DFT results

Formula  Symmetry  Functional  Magnetic moment [μB/atom]
hexagonal Ba2Ca12Ga7  P-6  r2SCAN  0.00
Sc2Co5InB2  P4/mbm  r2SCAN  0.02
TiNiRhSn  I-4m2  r2SCAN  0.26
orthorhombic Ni5Pt6Ge  Immm  r2SCAN  0.49
rhombohedral La3Ni2Pt7  R-3m  r2SCAN  0.11
tetragonal Y2MnPd9  P4/mmm  r2SCAN  0.00
orthorhombic Zr6MnIr5  Cmmm  r2SCAN  0.00
hexagonal NpZn3P3  P63/mmc  r2SCAN  0.57
monoclinic MnV3(PO4)4  Pm  r2SCAN+U  0.42
Hf2CoAs2  P63/mmc  r2SCAN  0.17
trigonal RbNaReBr6  P-31c  r2SCAN+rVV10  0.00
monoclinic CrPdPt3  C2/m  r2SCAN  0.00
monoclinic Ag2NbF8  C2/m  r2SCAN+rVV10  0.09
rhombohedral Y3Ni7Rh2  R-3m  r2SCAN  0.24
triclinic USeBr  P-1  r2SCAN+rVV10  1.00
orthorhombic Co3Ni4Pt4  Immm  r2SCAN  0.97